formula & case & functional & remark & oxygen-17 quadrupolar coupling C_Q [MHz] \\
\hline
amorphous indium gallium zinc oxide with an atomic ratio of In:Ga:Zn = 1:1:2 & O atom (bonded to 1 In and 3 Zn; 3.13 Å from the defect) at interstitial H (charge +1; as a hydroxyl; nearest metals Zn at 2.6 Å, In at 2.6 Å, In at 2.8 Å, Zn at 2.8 Å and Ga at 3.0 Å) & LAK on r2SCAN geometries & such values missed their lab check; a learned potential made the glass; the sign means little, as η is near 1 & 0.99 \\
amorphous indium gallium zinc oxide with an atomic ratio of In:Ga:Zn = 2:1:1 & O atom (bonded to 2 Ga and 2 Zn; 2.82 Å from the defect) at interstitial H (charge +1; as a hydroxyl; nearest metals Zn at 2.2 Å, Ga at 2.4 Å, Zn at 2.4 Å, In at 2.6 Å and In at 2.8 Å) & LAK on r2SCAN geometries & such values missed their lab check; a learned potential made the glass; the sign means little, as η is near 1 & 2.20 \\